Computed values

zinc-blende InP (F-43m), -1% biaxial strain in the (001) plane by DFT (PBEsol) → strain energy E_s 1.673 meV atom⁻¹, mean in-plane normal stress in the tension-positive convention -0.926 GPa
In₄S₃Se₃ (No. 10), under biaxial strain of +3% in the (001) plane by PBE+D3(BJ) → strain energy E_s 15.72 meV atom⁻¹, mean in-plane normal stress in the tension-positive convention 3.342 GPa